Compound, Space group, Theory, n-type doping limit below the CBM [eV], E_F − E_V at the p-type doping limit [eV]
MgBeS2, I-42d, "the study of doping limits (r2SCAN, against HSE06's band edges)", 0.17, 0.23
hexagonal Ge4 S1 Se3, "P63mc, No. 186", "the study of doping limits (r2SCAN+rVV10, against HSE06's band edges)", 0.55, -1.26